First-principles data

r2SCAN+rVV10 predicts that CsBa2AgHg2Te2Se2F2 (Cm) has a net spin moment of 0.0 μB/atom.

r²SCAN predicts that CaPtGa2 (Cmcm) has a net spin moment of 0.0 μB/atom.

HSE06 gives Zn4Ga3Al5O16 (P1, no. 1) a net spin moment of 0.0 μB/atom.

HSE06 predicts that SrB5C2N2H3 (Cmc2_1, no. 36) has a net spin moment of 0.0 μB/atom.

r²SCAN gives RhCuAl2 (P4/mmm, no. 123) a net spin moment of 0.0 μB/atom.

r²SCAN gives Nb3Co2Si (Fd-3m) a net spin moment of 0.4 μB/atom.

r²SCAN predicts that magnesium metavanadate (MgV2O6) (C2/c, no. 15) has a net spin moment of 0.0 μB/atom.

HSEsol predicts that orthorhombic LaInO3 (Pnma) has a net spin moment of 0.0 μB/atom.

PBEsol predicts that cobalt monoselenide (CoSe) (R3m, no. 160) has a net spin moment of 0.0 μB/atom.

r²SCAN predicts that Sc2Zr3S9 (C2/m, no. 12) has a net spin moment of 0.0 μB/atom.

r2SCAN+rVV10 predicts that Ca3MgSnTe5 (P3m1, no. 156) has a net spin moment of 0.0 μB/atom.

r²SCAN predicts that PdBi (P6_3/mmc, no. 194) has a net spin moment of 0.0 μB/atom.

r²SCAN predicts that Sr3Nb4O12 (Pmma, no. 51) has a net spin moment of 0.0 μB/atom.

r²SCAN gives Hg2Nb2O7 (Fd-3m, no. 227) a net spin moment of 0.0 μB/atom.

HSE06+D3 predicts that RbCaAs (P4/nmm, no. 129) has a net spin moment of 0.0 μB/atom.

r2SCAN+rVV10 predicts that Cu2PtGa (P4/mmm, no. 123) has a net spin moment of 0.0 μB/atom.